Computed values

DFT (PBEsol) predicts that Se_N (site 1 of 2) in beta-Ge₃N₄ (1 in 16) (remark: doubtful) has a substitution energy E_sub of 3.50 eV. DFT-LDA gives the monoclinic NiCu₂ (100) surface (#12) (15.2 Å film) a density of states within about 0.2 eV of the Fermi energy of 0.868 states/eV per atom. DFT (PBE) predicts that the monoclinic HfSnO₄ (010) surface (#11) (3.5 Å film) has an ionization energy of 7.78 eV. vdW-DF-cx predicts that Ga substituting for Hf (site 1 of 2) in HfSeS (P3m1) (1 in 8) (remark: doubtful: it includes the strain energy of another functional's geometry) has a substitution energy E_sub of 4.00 eV. DFT (r2SCAN) predicts that Cd_Tl in orthorhombic AgTlTe (#62) (25% Cd) has a lattice constant a of 9.099 angstrom, a unit-cell parameter b of 4.771 angstrom, a cell parameter along the c axis of 7.795 angstrom, a mean dopant–neighbour distance over the 14 closest atoms of 3.554 angstrom and a relative change in mean atomic volume of -1.057 %. SevenNet-l3i5 (machine-learned potential) predicts that orthorhombic TiNbSi₄ (#22) has an E_f of -0.57 eV atom⁻¹. DFT (PBEsol) gives In_Zn in orthorhombic MgZn₂Te₃ (#44) (1 in 10) a lattice constant a of 4.424 angstrom, a unit-cell parameter b of 13.22 angstrom, a cell parameter along the c axis of 6.250 angstrom, a mean dopant–neighbour distance over the 4 closest atoms of 2.902 angstrom and a relative change in mean atomic volume of 2.709 %. DFT (r2SCAN) gives tetragonal Pd₃Ag (#139) a calculated band gap Eg of 0.00 eV. HSE06@PBE gives a sheet of W2SSe3 (C2/m) (1 layer) a calculated smallest direct gap of 2.174 eV. DFT (PBEsol) gives the (110) surface of YScInN3 (I4mm) (9.4 Å film) a calculated smallest direct gap of 0.854 eV. PBE+D2 predicts that Ge substituting for In (site 1 of 2) in InGaAlN3 (Cm) (1 in 6) (remark: doubtful: it includes the strain energy of another functional's geometry) has a substitution energy E_sub of 0.28 eV. DFT (PBEsol) gives hexagonal ordered FeSn₀.₅Ge₀.₅ (#187) a calculated band gap Eg of 0.00 eV.